monoclinic rubidium tungstate (space group C2/m) by r2SCAN → theoretical band gap 5.22 eV
TaCoGa (space group P-6m2) by r2SCAN → theoretical band gap 0.00 eV
Rb2Mn3O4 (space group C2/c) by HSE06 → theoretical band gap 2.24 eV
orthorhombic Al1 As1 O1 Yb1 (space group Pmc21) by HSE06 → theoretical band gap 1.35 eV
C10H10N12NiO2 (space group P21/c) by HSE06 → theoretical band gap 3.75 eV
NaEu2Se3 (space group Immm) by HSE06 → theoretical band gap 0.00 eV
triclinic Mo6 Ni1 Se8 (space group P1) by HSE06 → theoretical band gap 0.00 eV
orthorhombic Ba2 Hf1 S4 (space group Pnma) by r2SCAN+rVV10 → theoretical band gap 2.82 eV